1. orthorhombic Sr-Mg-Ni compound SrMg₄Ni (space group Pmma): r²SCAN V/N 24.0 Å3/atom
2. Zn2FeSbO6 (space group P21/m): r²SCAN+U V/N 10.4 Å3/atom
3. monoclinic yttrium chromium tin oxide (YCrSnO₆) (space group Cc): r²SCAN+U V/N 12.3 Å3/atom
4. Mg2FeNi5B2 (space group P4/mbm): r²SCAN V/N 10.8 Å3/atom